Calculated properties

The (100) face of La2AgCu (Pmn2_1, No. 31) (7.0 Å thick layer) was studied in GGA-PBEsol, where its work function equals 3.17 eV.
Within r²SCAN, gold substituting for copper (AuCu) in CuAl5 (P-3m1, No. 164) (1 of 4 replaced) is found to have a lattice constant a of 2.826 Å, a lattice constant c of 13.28 Å, a mean distance from the doped site to its 12 nearest neighbours of 2.741 Å and a change in volume per atom of 1.641 %.